{"formula": "a-InGaZnO₄ (cooling rate 270 K/ps)", "case": "O atom (bonded to 2 In and 1 Ga; 3.47 Å from the defect) at an O vacancy holding one H (charge -1; as H on metal; the missing O was bonded to 2 In and 2 Zn; nearest metals Zn at 1.9 Å, In at 2.0 Å, In at 2.5 Å, Zn at 2.8 Å and In at 3.5 Å)", "xc": "DFT-r2SCAN", "remark": "not checked against measurements; a learned potential made the glass; metals trap two of the electrons, and in HSE06 such forms are almost never as stable as charge +1; includes a lasting rearrangement of the glass; without the cell's charged background, about 0.2 eV higher per unit of positive charge; with the core hole its sign may differ", "initial-state O 1s binding-energy shift (relative to its element's mean in the defect-free film) [eV]": -0.08, "initial-state O 1s binding-energy shift (relative to the same atom without the defect) [eV]": -0.21}